Task: estimate the r2SCAN result for Cl_S at the Zn core of the 30° Shockley partial dislocation in ZnS [F-43m, no. 216] (Burgers vector 1/6⟨112⟩, line along ⟨110⟩, glide plane (111), core structure: glide set, unreconstructed, one defect per 15.2 Å of line).
Answer: distance between chlorine and its closest atom in the bulk, charge +1 2.56 angstrom and q_Löwdin(Cl), bulk, defect charge +1 -0.64 e